First-principles data

- amorphous InGaZnO4, O atom (neighbours Ga at 1.81 Å (which has 4 O), Ga at 1.94 Å (5 O), In at 2.07 Å (5 O)), defect-free, quenched sample 6: DFT (r2SCAN) (remark: not checked against measurements; a learned potential made the glass) initial-state ΔBE(O 1s) vs. the O mean in the defect-free film 0.12 eV